Task: estimate the r2SCAN+rVV10 result for H2 adsorbed on Si(111), with one H on each top Si atom (coverage 0.87 per nm², intact).
Answer: total Bader charge summed over the adsorbate atoms, net of nuclear charge 0.00 e and adsorbate-induced shift of the vacuum level -0.01 eV

Task: estimate the RPBE//rev-vdW-DF2 result for the reaction Pt(CH3)3(Cp)* → Pt(cyclo[CCHCHCHCH])(CH3)3* + H* on Si-terminated PtSi(011) (axes b < a < c) (remark: the reactant is unbound in this method, so this means little).
Answer: activation energy (E_a) relative to the adsorbed reactant state 0.96 eV

Q: What does transition-state theory on PBE0-D3(BJ) give for the gas-phase reaction RuCl3 + SiH4 → RuHCl2 + SiH3Cl (remark: not checked against measurements; the reactants first form a complex; oxidative addition wasn't searched)?
A: The log10(k_obs/s⁻¹) under pseudo-first-order conditions, 100 Pa co-reactant, 200 °C is 5.5, the log10(k_obs/s⁻¹) under pseudo-first-order conditions, 100 Pa co-reactant, 300 °C is 5.1 and the log10(k_obs/s⁻¹) under pseudo-first-order conditions, 100 Pa co-reactant, 400 °C is 4.7.

Task: estimate the r2SCAN+rVV10 result for the reaction PH3(g) + Cl* → PH2* + HCl(g) (exchange with a surface group; the two bonds swap partners) at a surface Ge atom on Cl-covered Ge(111) (1.25 nm² cell) (remark: the saddle covers only a later part of the step).
Answer: zero-point correction to E_a from the adsorbed state -0.02 eV and ZPE correction to the transition state energy, referenced to the separated reactants 0.00 eV

Q: What does HSE06 on r2SCAN geometries give for an O atom (bonded to 1 In, 1 Ga and 2 Zn; 2.97 Å from the defect) at an O vacancy holding two H (charge 0; as two H on metals; the missing O was bonded to 1 In, 1 Ga and 2 Zn; nearest metals Ga at 1.9 Å, Zn at 2.1 Å, Zn at 3.1 Å, In at 3.3 Å and In at 3.4 Å) in a-InGaZnO4 (cooling rate 270 K/ps) (remark: such values missed their lab check; a learned potential made the glass; includes a lasting rearrangement of the glass; the sign means little, as η is near 1)?
A: The NQCC C_Q for ¹⁷O is 3.88 MHz.

Task: estimate the rev-vdW-DF2 result for COH* dissociation into OH* and C* on Ru(0001) (remark: this method missed its lab check).
Answer: activation energy (E_a) relative to the adsorbed reactant state 1.15 eV

Q: What does HSE06 ΔSCF on r2SCAN+rVV10 geometries give for an O atom (in C2H4O; bonded to C, and to Si of the surface) of reacted MeCHO (inserted into a surface Si-O bond) on dried amorphous SiO2 surface with strained, exposed Si and a free OH density of 1.4 nm⁻² (coverage 0.69 per nm²) (remark: not checked against measurements; one small patch, and a learned potential made the glass; the surface is metastable, as it has a lower form; other products may be lower)?
A: The core-level O 1s binding-energy shift (relative to O bonded to C in gaseous MeCHO) is -0.49 eV.

Task: estimate the BEEF-vdW on rescaled rev-vdW-DF2 geometries result for indium substituting for a single rhodium atom 0.5 Å beneath the silicon-terminated (011) surface of RhSi in the MnP structure (axes b < a < c, In relaxes off the site) (remark: the same calculation in rev-vdW-DF2 missed its lab check on pure metals).
Answer: ΔE_sub (In from InH3(g) − 3/2 H2(g), Rh to Rh(s)) -0.62 eV

Q: What does PBEsol ΔSCF on r2SCAN+rVV10 geometries give for a surface C atom (bonded to 4 C; 1.8 Å below the surface's top heavy atom; one of 8 alike) of diamond(100)-(2×1), with one H on each dimer atom?
A: The E_B(C 1s) (E_vac = 0, calibrated to one experimental line) is 288.18 eV.

Q: What does optB88-vdW//r2SCAN+rVV10 give for dimethylbis(methylcyclopentadienyl)hafnium adsorbed on a full inhibitor layer of acetic acid (bound by AcOH + NH2* → C2H3O2* + NH3; 4.3 per nm²) on amorphous Si3N4 with 4.3 NH2 and 4.3 NH per nm² (1.16 nm² cell) (remark: not checked against measurements; one patch of a glass that a learned potential made; the slab has a lower form)?
A: The energy change on adsorption of the intact molecule (negative if bound) is -1.21 eV.

Task: estimate the spin-polarized r2SCAN+rVV10 on geometries relaxed without spin result for the short-circuited TiB2(0001)/Pca2_1-Hf0.5Zr0.5O2(001)/TiB2(0001) heterostructure with each electrode terminated by its Ti plane (8 cation planes thick, ordered alloy, AlB2-type TiB2 strained to fit the film, abrupt single-domain model, polarization counted from cubic fluorite) (remark: the same calculation in r2SCAN+rVV10 missed its lab check; a band edge is near the Fermi level in r2SCAN+rVV10, so carriers may spill into the film; includes any change in the interface's bonding).
Answer: switching-induced shift of the electron injection barrier (P away from minus toward the electrode) 0.63 eV

Task: estimate the r2SCAN+rVV10 result for the short-circuited MoN(0001)/Pca2_1-HfO2(001)/MoN(0001) heterostructure with each electrode terminated by its Mo plane (8 cation planes thick, NiAs-type MoN strained to fit the film, abrupt single-domain model, polarization counted from cubic fluorite, planes counted from the interface that the polarization points away from) (remark: not checked against measurements; the electrode is strained by up to 5.7%).
Answer: mean QTAIM charge of the cations in cation plane 7 2.65 e and mean QTAIM charge of the cations in cation plane 8 2.25 e

Task: estimate the RPBE + dilute-defect thermodynamics with r2SCAN vibrations result for the Al self-interstitial (Al_i) in LaAl2 in Fd-3m, #227 (in an open site, not as a dumbbell, lowest such form found) (remark: not checked against measurements).
Answer: log10 of the equilibrium defect concentration per lattice site at 400 °C in the stoichiometric crystal -19.7, log10 of the equilibrium defect concentration per lattice site at 400 °C with 0.2 at.% excess Al -17.0 and log10 of the equilibrium defect concentration per lattice site at 400 °C with 0.2 at.% excess La -22.9

Task: estimate the r2SCAN on PBEsol geometries result for disorder due to antisite defects in AlMo3 in Pm-3n, #223 (long-range order parameter 0.75, where 1 is ordered and 0 random).
Answer: Fermi-level DOS per atom 0.53 states/(eV atom) and energy per atom relative to the perfect crystal 0.112 eV atom⁻¹

Q: What does a mean-field microkinetic model on RPBE//rev-vdW-DF2 (worse than guessing on published processes) give for thermal ALD of CuAl2 on Al-terminated θ-CuAl2(001) from Cu(P(CH3)3)Cp, then Al(N(CH3)2)3, then H2 (doses: 10 Pa for 2 s then 100 Pa for 10 s then 100 Pa for 10 s, with 5 s purges) (remark: this model missed its lab check; the precursor already loosens a ligand as it lands; the model has no sink for the precursor's carbon, so any that stays limits growth; saturation is unsure, as dense layers rebuild the surface; the cycles deposit an excess of the co-reactant's metal, off the film's composition, with solid AlN favoured; the amount may depend on the film's assumed reach; may be a numerical spike)?
A: The net Al GPC at 400 °C is 57 atoms/nm² and the net Cu GPC at 400 °C is 7.3 atoms/nm².

Task: estimate the r2SCAN+rVV10 result for an interstitial O atom (O_i) in monoclinic As2Se3 in P2_1/c, #14.
Answer: shortest O–Se bond length, q = 0 1.81 Å and shortest O–As bond length, q = -2 1.78 Å

Task: estimate the rev-vdW-DF2 result for SiF3N(CH3)2 adsorbed on the Ni/Si-terminated NiSi(111) surface.
Answer: nearest surface Si distance from adsorbate N 2.16 Å, d_max(C-N) within the adsorbate 1.51 Å, r(N–Si) within the adsorbate 1.78 Å and d_max(Si-F) within the adsorbate 1.59 Å

Task: estimate the HSE06 on r2SCAN geometries result for an O atom (of a hydroxyl; neighbours Ga at 1.85 Å (which has 4 O), In at 2.22 Å (6 O); H at 0.969 Å; 0.97 Å from the defect) at interstitial H (charge +1; as a hydroxyl; nearest metals Ga at 2.5 Å, In at 2.7 Å, Ga at 2.8 Å, In at 3.1 Å and Ga at 3.2 Å) in amorphous phase of In-Ga-Zn-O with 1:4:1 cation stoichiometry (remark: such values missed their lab check; a learned potential made the glass; the sign means little, as η is near 1).
Answer: NQCC C_Q for ¹⁷O 7.28 MHz and EFG asymmetry parameter η 0.86

Q: What does ωB97M-V//r2SCAN+rVV10 give for the reaction MoO2Cl2 → MoO2Cl* + Cl* on hydroxylated (0001) surface of wurtzite ZnO with 5.6 bridging OH groups per nm² (1.08 nm² cell) (remark: not checked against measurements; other bonds change too; the polar slab has an unscreened field)?
A: The reaction energy before product desorption, relative to the separated reactants is -3.52 eV.

Task: estimate the PBEsol ΔSCF on r2SCAN+rVV10 geometries result for a surface O atom (bonded to 2 Al; 4.8 Å below the adsorbate-free surface's top heavy atom) beside reacted Mo(NMe2)4 (turned into C8H25MoN4 (with H from the slab, on O)) on amorphous Al2O3 with 7.2 OH per nm² (coverage 0.90 per nm²) (remark: its lab check passed, but had no case like this; one small patch, and a learned potential made the glass; the surface is metastable, as it has a lower form; other products may be lower).
Answer: O 1s XPS binding energy referred to the vacuum level of the surface before adsorption and calibrated to a single measured peak 534.79 eV and binding energy offset of the oxygen 1s photoemission peak from the substrate's own peak -1.25 eV

Task: estimate the CCSD(T)//PBE0-D3(BJ) result for the gas-phase reaction CrCl4 → CrCl3 + Cl (remark: a large T1 diagnostic).
Answer: BDE_298 238.4 kJ/mol

Q: What does transition-state theory on HSE06-D3(BJ)//r2SCAN+rVV10 give for the reaction Hf(NEtMe)4 → HfC12H32N4(H)* (in which the surface's O-H bond parts, with what it took from the surface in brackets; Hf(NEtMe)4 = tetrakis(ethylmethylamido)hafnium) at a full inhibitor layer of acetylacetone (enol) (bound by Hacac + OH* → C5H7O2* + H2O; 3.3 per nm²) on amorphous HfO2 with 6.7 OH per nm² (1.19 nm² cell, gas at 10 Pa) (remark: not checked against measurements; crowded by its periodic images; one patch of a glass that a learned potential made; with estimated vibrations)?
A: The log10 of the rate constant from the adsorbed state in s⁻¹ at 250 °C is -4.8.

Task: estimate the r2SCAN + T-matrix and Boltzmann transport result for O at the N position (O_N) in hexagonal InN (charge +1, no free-carrier scattering, 1e20 defects/cm³, averaged over directions) (remark: this method missed its lab check on dopants that give free carriers).
Answer: κ_lat at 300 K with the defects modeled as pure mass disorder 117 W m-1 K-1

Q: What does ωB97X-D3(BJ) give for gaseous GeH2(PH3)⁻ (doublet, in loosely held pieces, anion of: dihydrido(phosphine)germanium)?
A: The zero-point vibrational energy (ZPVE) is 0.972 eV and the ω_max (harmonic) is 2473 cm-1.

Task: estimate the r2SCAN with semicore states result for an O atom (bonded to 4 In at 2.16 to 2.27 Å) in amorphous In-Ga oxide (In:Ga = 3:1) (defect-free, quenched sample 1) (remark: such values missed their lab check; a learned potential made the glass; the sign means little, as η is near 1).
Answer: NQCC C_Q for ¹⁷O 1.24 MHz

Task: estimate the a collision-limit estimate on ωB97M(2)//PBE0-D3(BJ) result for the gas-phase reaction Si(CH2SiMe3)Cl3 → SiCl3 + CH2SiMe3 (remark: not checked against measurements).
Answer: log10 of the upper-bound first-order rate constant (s⁻¹) in the high-pressure limit at 200 °C -24.2, log10 of the upper-bound first-order rate constant (s⁻¹) in the high-pressure limit at 300 °C -16.4 and log10 of the upper-bound first-order rate constant (s⁻¹) in the high-pressure limit at 400 °C -10.9

Task: estimate the RPBE on rescaled r2SCAN geometries result for an unsupported 0.77-nm-thick nanosheet with (100) faces, made of Ir in Fm-3m, #225 (4 atomic layers, with 6.7 Cl atoms/nm² adsorbed in an ordered layer on the top face) (remark: not checked against measurements).
Answer: adsorption energy per Cl atom relative to ½ Cl2 (negative = bound, no ZPE) -1.65 eV

Q: What does r2SCAN-D4//ωB97X-D3(BJ) give for the gas-phase ion-pair formation e⁻ + SiEtCl → SiCl⁻ + C2H5⁺ + e⁻ (remark: not checked against measurements)?
A: The thermochemical threshold E_th(0 K) is 9.60 eV.

Task: estimate the HSE06 on r2SCAN geometries result for a Zn atom (bonded to 4 O; 3.39 Å from the defect) at interstitial H (charge -1; as a hydroxyl; nearest metals Zn at 2.4 Å, Zn at 2.4 Å, In at 2.7 Å, In at 2.7 Å and Ga at 2.7 Å) in amorphous phase of In-Ga-Zn-O with 5:1:3 cation stoichiometry (remark: such values missed their lab check; a learned potential made the glass; it may ionize in a larger cell; metals trap two of the electrons, and in HSE06 such forms are almost never as stable as charge +1).
Answer: nuclear quadrupole coupling constant C_Q of ⁶⁷Zn -19.1 MHz

Task: estimate the r2SCAN+rVV10 result for the reaction Si-O + NH3 → Si-NH2 + H-O of one molecule with one Si-O bond in a-Al2SiO5 (at one 1.61 Å bond picked for a low transition state, with the attacked Si bonded to 4 O, and the leaving O to 1 Si and 1 Al at an angle of 122° to the bond, with the molecule beside it, before it reacts) (remark: a learned potential made the glass; other bonds change too).
Answer: separation between the Si under attack and the departing O 1.62 Å, Si(attacked)–N(molecule) distance 3.20 Å, d(N_molecule–H_transferred) 1.02 Å and internuclear distance r from the migrating H to the leaving-group O 3.38 Å

Q: What does PBEsol + Kubo-Greenwood give for randomly distributed substitutional N on C sites in TaC in Fm-3m, #225 (2.9 per 100 lattice sites, or 6% of the C sites, atoms at rest, averaged over directions) (remark: not checked against measurements; the extrapolation to zero broadening is over 20% unsure)?
A: The residual (zero-temperature) resistivity is 7.8 micro-ohm cm and the concentration-normalised residual resistivity of the defects is 2.7 μΩ cm per % of sites.

Task: estimate the r2SCAN-D4//ωB97X-D3(BJ) result for the gas-phase dissociative electron attachment e⁻ + Zn(CF3)2 → Zn(CF3) + CF3⁻ (remark: not checked against measurements).
Answer: thermochemical threshold E_th(0 K) 1.30 eV